First-principles data

* the reaction Rh(C2H4)2(acac)* → Rh(C2H4)2* + acac* on Rh(211) precovered with 1.7 acac per nm², 1.78 nm² cell, acac: acetylacetonate: RPBE//rev-vdW-DF2 (remark: a lower path may have been missed; DFT didn't follow the whole path; the reactant is unbound in this method, so this means little) forward activation barrier from the adsorbed reactant 0.41 eV
* reaction Ti(N(CH3)2)2Cl* → Ti(N(CH3)2)Cl* + N(CH3)2* on N/Ti-terminated TiN(100): rev-vdW-DF2 (remark: this method missed its lab check) forward activation barrier from the adsorbed reactant 1.56 eV
* Rh(Me-amd)(CO)·H2S reactant complex preceding gas-phase oxidative addition to give RhH(Me-amd)(SH)(CO), singlet; Me-amd: N,N'-dimethylacetamidinate: PW6B95-D3(BJ)//ωB97X-D3(BJ) (remark: not checked against measurements) enthalpy at 298 K with respect to the infinitely separated reactants -118.5 kJ mol⁻¹
* the aqueous cleavage of the Si-N bond of Si(NH2)2(OH)-NHSiH3 (a cluster model of silicon nitride) by HF with acetic acid, 3 further explicit waters, etchant at 1 mol/L, its parts already together, associative path: ωB97M-V/C-PCM//B3LYP-D4 (remark: this method missed its lab check) Gibbs free energy of the fifth transition state (2 H transfers) relative to the separated reactants at 25 °C -32.1 kJ mol⁻¹, G(fifth intermediate, adduct) − G(separated reactants) at 25 °C -78.4 kJ mol⁻¹, relative free energy of TS6 (Si-N scission, 25 °C, isolated reactants = 0) -62.5 kJ mol⁻¹, ΔG of the product complex vs. separated reactants (25 °C) -99.0 kJ mol⁻¹
* 3C-SiC (space group F-43m), S on C's site, charge +1, 1 unpaired electron, no free-carrier scattering, 1e20 defects/cm³: PBEsol (partly with r²SCAN force constants) + T-matrix and Boltzmann transport (remark: the same calculation in r2SCAN missed its lab check on dopants that give free carriers; the defect's scattering is probably a little low; leaves out scattering by the defect's spin or reorientation) mean phonon-defect scattering rate at 2 THz (force-constant perturbation only) 0.055 ns⁻¹, mean phonon-defect scattering rate at 3 THz (force-constant perturbation only) 0.32 ns⁻¹, mean phonon-defect scattering rate at 4 THz (force-constant perturbation only) 1.3 ns⁻¹, mean phonon-defect scattering rate at 6 THz (force-constant perturbation only) 16 ns⁻¹, mean phonon-defect scattering rate at 8 THz (force-constant perturbation only) 110 ns⁻¹, mean phonon-defect scattering rate at 12 THz (force-constant perturbation only) 59 ns⁻¹
* theta-alumina (space group C2/m), iron interstitial defect, in the lowest form on its migration path: HSE (remark: not checked against measurements) charge-state +1 relaxation volume, Fermi level pinned to the valence band edge 12.6 Å^3, V_rel (q = +1, EF = CBM) 19.9 Å^3
* α-cristobalite SiO2(101) with 4.9 Q³ silanols/nm², surface O atom (bonded to Si, and to V of the adsorbate; 0.3 Å below the adsorbate-free surface's top heavy atom) beside the adsorbed product of the step O-V(NMe2)3* + H2O → O-V(NMe2)2(OH)* + HNMe2 (earlier: V(NMe2)4 binds at O-H and loses NMe2 as HNMe2), coverage 0.61 per nm²: r²SCAN+rVV10 (remark: the product may have lower forms) bond length d(O-Si) 1.61 Å, substrate–adsorbate bond distance d(O–V) 1.81 Å
* zinc-blende gallium arsenide (space group F-43m), iron interstitial defect, charge +2, spin 2, about C3v symmetry, nucleus: As with 4 Ga at 2.43 to 2.46 Å, 4.7 Å from the atom with the most spin, mean of 3 alike: r²SCAN on HSE06 geometries (remark: the isotropic part lacks core polarization; in a test radical the isotropic part was over 25% off the all-electron value) ⁷⁵As isotropic hyperfine coupling constant a_iso 3.06 MHz, b(⁷⁵As) (anisotropic hf term, A∥ = a + 2b) 0.77 MHz
* clean Ge(100)-p(2×2) with buckled dimers, reaction NH3 → NH2* + H* (dissociative adsorption), 1.28 nm² cell: transition-state theory on rev-vdW-DF2//r²SCAN+rVV10 (remark: r2SCAN+rVV10 missed its lab check on barriers) log₁₀ of the rate of crossing the barrier from the gas, per free site, in s⁻¹, at p = 1 Torr and T = 200 °C 0.0, log₁₀ of the rate of crossing the barrier from the gas, per free site, in s⁻¹, at p = 1 Torr and T = 300 °C 0.3, log₁₀ of the rate of crossing the barrier from the gas, per free site, in s⁻¹, at p = 1 Torr and T = 400 °C 0.6, log10 k (s⁻¹) for barrier crossing from the adsorbed state, 100 °C -2.0, log10 k (s⁻¹) for barrier crossing from the adsorbed state, 200 °C 1.0, log10 k (s⁻¹) for barrier crossing from the adsorbed state, 300 °C 2.9
* monoclinic hafnium oxide (space group P2_1/c), substitutional bismuth on the hafnium site, charge 0, spin 1/2, about C1 symmetry: r²SCAN on HSE06 geometries (remark: this charge is never the stable one) integrated spin density summed over all Bi sites 0.23 electrons, integrated spin density summed over all Hf sites 0.02 electrons, integrated spin density summed over all O sites 0.75 electrons
* atomic H adsorbed on Ir(111) precovered with 1.9 (Cp) per nm², 1.61 nm² cell: RPBE//rev-vdW-DF2 (remark: the same calculation in rev-vdW-DF2 missed its lab check on clean surfaces; the layer has a lower arrangement that the search missed) formation energy w.r.t. H2 gas -0.35 eV
* amorphous In-Ga mixed oxide with a molar In-to-Ga ratio of 3:1, O atom (bonded to 4 In; 2.70 Å from the defect) at interstitial H (charge -1; as H on metal; nearest metals In at 1.7 Å, In at 2.0 Å, In at 3.0 Å, In at 3.3 Å and In at 3.4 Å): r²SCAN (remark: such values missed their lab check; a learned potential made the glass; usually not the lowest form at this charge) nuclear quadrupole coupling constant C_Q of ¹⁷O -3.11 MHz, EFG tensor asymmetry 0.57
* the reaction Mo((CH3)3CN)2(N(CH3)2)2* → Mo((CH3)3CN)2(CH3NCH2)(N(CH3)2)* + H* on Si-terminated tetragonal MoSi2(112) precovered with 4.8 Cl per nm², 1.65 nm² cell: harmonic transition-state theory on RPBE//rev-vdW-DF2 (remark: the surface itself rearranges; the layer rearranges into a higher form than its reference, and a lower one may exist; any barrier to entering the layer is left out; may be too fast, as any rise to the separated fragments isn't counted) log10 γ (reaction probability per gas-phase collision with the surface, no blocking by the layer, 300 °C) -63.6
* bare θ-TaN(0001), Ta termination, ordered monolayer of the thiol C6H6S (R-SH → RS* + ½ H2, R = phenyl), 3.84 molecules per nm², 2 per cell: BEEF-vdW on rev-vdW-DF2 geometries (remark: not checked against measurements) surface work function prior to functionalisation 5.25 eV
* zinc-blende SiGe (space group F-43m), Sb on Si's site next to interstitial F, an ordered alloy, charge 0, Cs symmetry, atom: the defect's F, with 1 Si as neighbours: r²SCAN (remark: the defect has a further local mode, which wasn't calculated) single-atom spring constant k_max along the stiffest direction with all other atoms clamped 6.36 eV/Å², self-force constant along the middle principal axis with the rest of the lattice frozen 4.52 eV/Å², on-site force constant along the softest direction (all other atoms fixed) 3.93 eV/Å²
* the reaction MoF5* + H* → MoF4* + HF* on Mo/N-terminated β-Mo2N(001): RPBE//rev-vdW-DF2 (remark: the path's real top is probably higher; only an estimate, as no saddle converged) energy barrier measured from the isolated adsorbed reactants 1.55 eV